Calculated properties

P21/c Co2Al9(001) on Fm-3m TiN(100), fit 2 by r2SCAN+rVV10 → ideal work of separation (W_sep) 1.81 J m⁻², shortest interatomic distance across the interface 1.90 angstrom, contact potential 1.62 eV
Im-3m Nb(110) on Pnma CuSbS2(001) by r2SCAN+rVV10 (remark: this method failed a lab check: work of separation) → ideal work of separation (W_sep) 3.19 J m⁻²
film of Al on CdZnTe2(110) by r2SCAN with HSE06 band edges (remark: this method failed a lab check: a barrier's change between two contacts on one III–V crystal; this method failed a lab check: a barrier's change between two nitrides or other such compounds on Si or Ge) → Schottky barrier Φn 0.638 eV, Schottky barrier Φp 0.839 eV
BeAl2O4(100) (olivine structure) covered by TiN(001) by r2SCAN+rVV10 (remark: this method failed a lab check: a work of adhesion's change between two substrates) → separation work 1.24 J m⁻², interfacial work of adhesion (bounded above by 2γ of the metal) 1.24 J m⁻², equilibrium contact angle 108 deg
WO3(001) [P4/nmm]/Ag2BaSnSe4(001) [I222] by r2SCAN+rVV10 → ideal work of separation (W_sep) 0.766 J m⁻², shortest interatomic distance across the interface 2.79 angstrom, interfacial dipole shift 1.15 eV
LaAlO3(10-14) [R-3c]/K2O(110) [Fm-3m], lattice match 2 by r2SCAN+rVV10 → ideal work of separation (W_sep) 0.997 J m⁻², shortest interatomic distance across the interface 2.20 angstrom, interfacial dipole shift 2.43 eV
Pm-3m TiIr3(110) on Pm-3m Ca3SnO(110) by r2SCAN+rVV10 with HSE06 band edges (remark: this method failed a lab check: a barrier's change between two metals on one substrate) → Schottky barrier Φn 0.588 eV, Schottky barrier Φp -0.347 eV
GaN covered by a-Si0.7Be0.3O1.7 by r²SCAN (remark: a learned potential made the glass) → dielectric film density 2.25 g/cm³, insulator's high-frequency relative permittivity ε∞ 2.23
Zn2SnO4(010) [Imma] [spinel (110)] on CsBr(110) [Pm-3m] by r2SCAN+rVV10 with HSE06 band edges → hole barrier from Zn2SnO4 into CsBr 0.827 eV, electron barrier from CsBr into Zn2SnO4 -1.92 eV
Ta2Te3(20-1) [C2/m]/Bi(01-15) [R-3m] by r2SCAN+rVV10 → ideal work of separation (W_sep) 0.345 J m⁻², shortest interatomic distance across the interface 3.48 angstrom, contact potential 0.768 eV
film of RuAl(100) [Pm-3m] on Ga4GeO8(20-1) [C2/m] by r2SCAN+rVV10 with HSE06 band edges (remark: this method failed a lab check: a barrier's change between two metals on one substrate) → Schottky barrier Φn 1.09 eV, Schottky barrier Φp 3.15 eV
Sr3P2O8(0001) [R-3m] on SiO2(10-10) [P3221] by r2SCAN+rVV10 with HSE06 band edges → hole barrier from Sr3P2O8 into SiO2 0.430 eV, electron barrier from SiO2 into Sr3P2O8 0.100 eV
NiSi2(111) [Fm-3m]/La(0001) [P63/mmc] by r2SCAN+rVV10 → ideal work of separation (W_sep) 3.21 J m⁻², shortest interatomic distance across the interface 2.97 angstrom, contact potential 1.22 eV
TlAlF4(001) [P4/mmm] on CaO(100) [Fm-3m] by r2SCAN+rVV10 with HSE06 band edges → hole barrier from TlAlF4 into CaO -1.67 eV, electron barrier from CaO into TlAlF4 -1.72 eV
PdCoO2(01-15) [R-3m]/TaC(100) [Fm-3m] by r2SCAN+rVV10 → ideal work of separation (W_sep) 2.19 J m⁻², shortest interatomic distance across the interface 2.03 angstrom, contact potential 0.591 eV
MgH2(101) [P42/mnm] on Te2O5(100) [P21], lattice match 3 by r2SCAN+rVV10 with HSE06 band edges → hole barrier from MgH2 into Te2O5 0.868 eV, electron barrier from Te2O5 into MgH2 2.41 eV